orthorhombic NaSrAu2In2 (space group Pmn21, no. 31), neutral Sr-site vacancy (V_Sr) | r²SCAN | change in net magnetic moment per vacancy: 0.00 Bohr magnetons
cubic YGa (space group Pm-3m, no. 221) | r2SCAN with the RPA's correction | average E_f of a set of vacancies after RPA correction: 1.16 eV
CsZr2(PO4)3 (space group R-3c) | r²SCAN | net magnetic moment μ: 0.00 μ_B/atom
niobium (Nb), spin-paired calculation | r2SCAN+D4 | ΔE_f: 0.00 eV per atom
rhombohedral BaSr2(AsO4)2 (space group R-3m, no. 166) | r²SCAN | density: 5.23 g/cm^3 | formation energy with respect to competing phases: 10 meV per atom | energy of cohesion: 5.13 eV per atom
tetragonal KLiS (space group P4/nmm, no. 129) | r²SCAN | G-modulus: 19 GPa | E-modulus: 47 GPa
hexagonal BaAg5(30-31) surface (space group P6/mmm, no. 191) | r²SCAN | WF: 3.26 eV
tetragonal PrTh4N5 (space group I4/m, no. 87) | r²SCAN | ΔE_f: -1.71 eV per atom
In3AlAs4 (space group I-42m) | r²SCAN | G-modulus: 32 GPa | E-modulus: 83 GPa
monoclinic Tl2Ti4(AsO4)(PO4)5 (space group C2, no. 5) | HSE | atomic volume: 13.4 A^3/atom
orthorhombic CeRuRh(123) surface (space group Imma, no. 74) | r²SCAN | specific surface energy: 1.43 J m⁻²
hexagonal Ti2CAs (space group P63/mmc, no. 194) | r²SCAN | net magnetic moment μ: 0.00 μ_B/atom
orthorhombic Ba5Sc6O14(001) surface (space group Cmc21, no. 36) | r²SCAN | specific surface energy: 0.73 J m⁻²
hexagonal Ba2Ge5Si3O18 (space group P-6, no. 174) | r²SCAN | net magnetic moment μ: 0.00 μ_B/atom
tetragonal Mg4Hg11MnSe16 (space group I-42m, no. 121) | HSE | calculated E_g: 0.85 eV
monoclinic LuWO4 (space group P2/c, no. 13) | r2SCANh | largest atomic magnetic moment: 0.37 Bohr magnetons | μ_0M: 0.00 T | energy change from FM to the most stable non-FM ordering: -6 meV per magnetic atom